DFT results

Calculations on hexagonal Gd$_2$O$_3$ [P$\bar{3}$m1, no. 164] (+3.38% shear deformation between [1$\bar{1}$00] and [0001]) with PBEsol+D3(BJ)+U yield a largest spin moment on one atom of 6.848 μB.